PW91 gives tetragonal BaTiO3 (space group P4mm) (at 4 GPa) an enthalpy relative to the Pm-3m structure of -4.48 meV/atom.